Task: estimate the harmonic transition-state theory on RPBE//rev-vdW-DF2 result for SiClF2* → SiClF* + F* on the Si-terminated C54-TiSi2(111) surface.
Answer: 200 °C forward rate constant, log10(k/s⁻¹) 8.6, 300 °C forward rate constant, log10(k/s⁻¹) 9.3, 400 °C forward rate constant, log10(k/s⁻¹) 9.8 and log10(k_rev/s⁻¹) at 300 °C, per site at unit coverages 11.4

Task: estimate the optB88-vdW//rev-vdW-DF2 result for the reaction Ti(N(CH3)2)(NH3)(Cp)* → Ti(HN(CH3)2)(NH2)(Cp)* on N/Ti-terminated TiN(100) (remark: this method puts whole depositions too far uphill).
Answer: energy change of the surface reaction, each species adsorbed on its own -0.01 eV

Q: What does HSE06 on r2SCAN geometries give for an ordered alloy with Ge substituting for 1 of 32 Si atoms in silicon [Fd-3m] (neutral Si31Ge supercell, space group I-43m, uniaxial tension along [111], all other stress components relaxed) (remark: on a coarse k-mesh that may miss the band edges)?
A: The HOMO–LUMO gap at the maximum r2SCAN stress (zero if the dopant introduces carriers) is 0.00 eV.

Q: What does HSE06 give for H at an interstitial site in amorphous Ga-Zn oxide (Ga:Zn = 1:5 at. ratio) (150-atom model no. 5) (remark: a learned potential made the glass; not checked against measurements; the RPA puts such levels lower in energy)?
A: The (+1/-1) transition level below the conduction band minimum (most stable site for each charge state, hydride only for charge -1) is -0.67 eV and the (+1/-1) charge transition level below the conduction band minimum, between the most stable site of each charge state is -0.41 eV.

Q: What does HSE06 (relaxed in HSE06) + transition-state theory with r2SCAN prefactors give for hydrogen substituting for oxygen (H_O) in amorphous InGaZnO4 generated with a cooling rate of 270 K/ps (average over sites) (remark: a learned potential made the glass; not checked against measurements; in r2SCAN it would probably ionise first at some sites)?
A: The log10 hopping rate [s⁻¹], easiest (lowest-Ea) H hop among metals, charge +1, 100 °C is -5.9, the log10 hopping rate [s⁻¹], easiest (lowest-Ea) H hop among metals, charge +1, 250 °C is -0.3 and the log10 hopping rate [s⁻¹], easiest (lowest-Ea) H hop among metals, charge +1, 400 °C is 2.8.

Task: estimate the scalar-relativistic r2SCAN result for a single gas-phase pair of neutral Mn and Tl atoms (different orbitals for different spins, lowest state found) (remark: spin-contaminated, so the true ground state's may differ).
Answer: number of excess majority-spin electrons at a distance of 0.5 Å 0.00, number of excess majority-spin electrons at a distance of 1 Å 0.00, number of excess majority-spin electrons at a distance of 1.4 Å 2, number of excess majority-spin electrons at a distance of 1.5 Å 4, number of excess majority-spin electrons at a distance of 1.6 Å 4 and number of excess majority-spin electrons at a distance of 1.8 Å 4

Q: What does transition-state theory on optB88-vdW//r2SCAN+rVV10 give for the reaction Hf(NMe2)4 → Hf(NMe2)3* + NMe2* (Hf(NMe2)4 = tetrakis(dimethylamido)hafnium) at a full inhibitor layer of trimethoxy(phenyl)silane (bound by SiPh(OMe)3 → SiC9H13O3* + ½ H2; 1.3 per nm²) on clean (110) facet of W (surface cell area 1.48 nm², p = 10 Pa) (remark: not checked against measurements; with estimated vibrations)?
A: The log k (base 10, k in s⁻¹) for the surface reaction from the adsorbed state at 250 °C is -2.4.

Task: estimate the r2SCAN-D4//ωB97X-D3(BJ) result for gaseous ReH3 (name: rhenium trihydride) (remark: not checked against measurements; a ground state's spin is unsure).
Answer: IE_v 8.87 eV, adiabatic ionization energy (AIE) 7.67 eV and vertical electron affinity EA_v 1.27 eV